Computed values

Compound  Space group  Theory  Result
ZnIrLaGe₂  #119  r²SCAN  electric field gradient V_zz at La -1.96 ×10²¹ V/m²; lanthanum electric field gradient (EFG) asymmetry parameter 0.00; La quadrupolar coupling constant C_Q (absolute value) 9.74 MHz; highest La NQR frequency 2.09 MHz; electric field gradient V_zz at Zn 0.28 ×10²¹ V/m²; zinc electric field gradient (EFG) asymmetry parameter 0.00
EuMg2  P63/mmc  r²SCAN  electric field gradient V_zz at Eu 2.34 ×10²¹ V/m²; europium electric field gradient (EFG) asymmetry parameter 0.45; Eu quadrupolar coupling constant C_Q (absolute value) 51.2 MHz; highest Eu NQR frequency 14.8 MHz
YGaAl4  Immm  r²SCAN  electric field gradient V_zz at Y 3.19 ×10²¹ V/m²; yttrium electric field gradient (EFG) asymmetry parameter 0.39; electric field gradient V_zz at Ga -6.38 ×10²¹ V/m²; gallium electric field gradient (EFG) asymmetry parameter 0.64; Ga quadrupolar coupling constant C_Q (absolute value) 26.4 MHz; highest Ga NQR frequency 14.0 MHz
Ru₃CuO₁₂  #161  r²SCAN+U  electric field gradient V_zz at Cu -0.104 ×10²¹ V/m²; copper electric field gradient (EFG) asymmetry parameter 0.00; Cu quadrupolar coupling constant C_Q (absolute value) 0.554 MHz; highest Cu NQR frequency 0.277 MHz; electric field gradient V_zz at Ru 6.80 ×10²¹ V/m²; ruthenium electric field gradient (EFG) asymmetry parameter 0.33
YAuOTe  Cmme  r²SCAN  electric field gradient V_zz at Te 41.0 ×10²¹ V/m²; tellurium electric field gradient (EFG) asymmetry parameter 0.77
Ba2AgAu6Si  R-3m  r²SCAN  electric field gradient V_zz at Ba -0.60 ×10²¹ V/m²; barium electric field gradient (EFG) asymmetry parameter 0.16; Ba quadrupolar coupling constant C_Q (absolute value) 3.45 MHz; highest Ba NQR frequency 1.73 MHz; electric field gradient V_zz at Ag -11.3 ×10²¹ V/m²; silver electric field gradient (EFG) asymmetry parameter 0.01
Nb₆TaGe  #166  r²SCAN  electric field gradient V_zz at Ta -1.98 ×10²¹ V/m²; tantalum electric field gradient (EFG) asymmetry parameter 0.00; Ta quadrupolar coupling constant C_Q (absolute value) 152 MHz; highest Ta NQR frequency 32.5 MHz; electric field gradient V_zz at Ge -1.96 ×10²¹ V/m²; germanium electric field gradient (EFG) asymmetry parameter 0.00
C₈H₁₀N₄NiO₆  #14  r²SCAN+rVV10  electric field gradient V_zz at Ni -5.97 ×10²¹ V/m²; nickel electric field gradient (EFG) asymmetry parameter 0.30; Ni quadrupolar coupling constant C_Q (absolute value) 23.4 MHz; highest Ni NQR frequency 11.9 MHz
InAu₈Si₂  #12  r²SCAN  electric field gradient V_zz at In 20.8 ×10²¹ V/m²; indium electric field gradient (EFG) asymmetry parameter 0.08; In quadrupolar coupling constant C_Q (absolute value) 388 MHz; highest In NQR frequency 64.6 MHz; electric field gradient V_zz at Si -2.20 ×10²¹ V/m²; silicon electric field gradient (EFG) asymmetry parameter 0.95
RaTlNaO₃  #15  r²SCAN  electric field gradient V_zz at Ra 7.38 ×10²¹ V/m²; radium electric field gradient (EFG) asymmetry parameter 0.51
Ni2PtAl3  P4/mmm  r²SCAN  electric field gradient V_zz at Ni -0.22 ×10²¹ V/m²; nickel electric field gradient (EFG) asymmetry parameter 0.00; Ni quadrupolar coupling constant C_Q (absolute value) 0.857 MHz; highest Ni NQR frequency 0.428 MHz
Na₄RbBr₅  #12  r²SCAN+rVV10  electric field gradient V_zz at Rb 2.82 ×10²¹ V/m²; rubidium electric field gradient (EFG) asymmetry parameter 0.59; Rb quadrupolar coupling constant C_Q (absolute value) 9.09 MHz; highest Rb NQR frequency 4.80 MHz
C₁₂H₁₂CdO₆  #20  r²SCAN+rVV10  electric field gradient V_zz at Cd 6.64 ×10²¹ V/m²; cadmium electric field gradient (EFG) asymmetry parameter 0.36
Al₃PtBa  #107  r²SCAN  electric field gradient V_zz at Ba 7.11 ×10²¹ V/m²; barium electric field gradient (EFG) asymmetry parameter 0.00; Ba quadrupolar coupling constant C_Q (absolute value) 40.6 MHz; highest Ba NQR frequency 20.3 MHz
Sr₆SbSe₄  #63  r²SCAN+rVV10  electric field gradient V_zz at Sb -14.2 ×10²¹ V/m²; antimony electric field gradient (EFG) asymmetry parameter 0.81; Sb quadrupolar coupling constant C_Q (absolute value) 186 MHz; highest Sb NQR frequency 50.7 MHz
Cs₂CeB₂O₆  #166  r²SCAN  electric field gradient V_zz at Cs 7.03 ×10²¹ V/m²; cesium electric field gradient (EFG) asymmetry parameter 0.00; Cs quadrupolar coupling constant C_Q (absolute value) 0.583 MHz; highest Cs NQR frequency 0.125 MHz; electric field gradient V_zz at Ce 9.03 ×10²¹ V/m²; cerium electric field gradient (EFG) asymmetry parameter 0.00
C₆H₆OS₄  #9  r²SCAN+rVV10  electric field gradient V_zz at O -12.2 ×10²¹ V/m²; oxygen electric field gradient (EFG) asymmetry parameter 0.31; O quadrupolar coupling constant C_Q (absolute value) 7.57 MHz; highest O NQR frequency 2.23 MHz
Al₄RhEuSi₂  #123  r²SCAN  electric field gradient V_zz at Eu 5.38 ×10²¹ V/m²; europium electric field gradient (EFG) asymmetry parameter 0.00; Eu quadrupolar coupling constant C_Q (absolute value) 117 MHz; highest Eu NQR frequency 35.2 MHz; electric field gradient V_zz at Rh -1.91 ×10²¹ V/m²; rhodium electric field gradient (EFG) asymmetry parameter 0.00
BiSrO₂F  #11  r²SCAN  electric field gradient V_zz at Sr 6.30 ×10²¹ V/m²; strontium electric field gradient (EFG) asymmetry parameter 0.09; Sr quadrupolar coupling constant C_Q (absolute value) 46.4 MHz; highest Sr NQR frequency 7.73 MHz; electric field gradient V_zz at Bi -60.2 ×10²¹ V/m²; bismuth electric field gradient (EFG) asymmetry parameter 0.50
Ga₂InRhSc₃Ge₂  #38  r²SCAN  electric field gradient V_zz at Ga -9.17 ×10²¹ V/m²; gallium electric field gradient (EFG) asymmetry parameter 0.37; Ga quadrupolar coupling constant C_Q (absolute value) 37.9 MHz; highest Ga NQR frequency 19.4 MHz; electric field gradient V_zz at Ge -8.10 ×10²¹ V/m²; germanium electric field gradient (EFG) asymmetry parameter 0.07
RuLa₂Ca  #160  r²SCAN  electric field gradient V_zz at Ca 1.30 ×10²¹ V/m²; calcium electric field gradient (EFG) asymmetry parameter 0.00; Ca quadrupolar coupling constant C_Q (absolute value) 1.29 MHz; highest Ca NQR frequency 0.275 MHz; electric field gradient V_zz at Ru -2.46 ×10²¹ V/m²; ruthenium electric field gradient (EFG) asymmetry parameter 0.00
Ga₄ZnCo₅  #123  r²SCAN  electric field gradient V_zz at Zn 0.93 ×10²¹ V/m²; zinc electric field gradient (EFG) asymmetry parameter 0.96; Zn quadrupolar coupling constant C_Q (absolute value) 2.74 MHz; highest Zn NQR frequency 0.729 MHz
WTaSi  #62  r²SCAN  electric field gradient V_zz at Si 1.96 ×10²¹ V/m²; silicon electric field gradient (EFG) asymmetry parameter 0.82
Mn₄V₃Ge  #47  r²SCAN  electric field gradient V_zz at Ge 5.54 ×10²¹ V/m²; germanium electric field gradient (EFG) asymmetry parameter 0.03; Ge quadrupolar coupling constant C_Q (absolute value) 26.2 MHz; highest Ge NQR frequency 4.37 MHz